Computed values

- tetragonal CrCuSbO6 (P42nm): r2SCAN+U CBM effective mass 1.60 m_0
- CrTiGeO6 (P42nm): r2SCAN+U E_f -2.38 eV/atom
- tetragonal Ta2CoO6 (P42/mnm): r2SCAN+U E(VB) − E(VB−1) in the spin channel of the valence-band maximum 0.00 eV
- orthorhombic IrK2RbO2 (Pnnm): r2SCAN E_above_hull 49 meV/atom, cohesion energy 3.58 eV/atom, mass density 4.58 g/cc, energy of formation including the spin-orbit interaction -1.031 eV/atom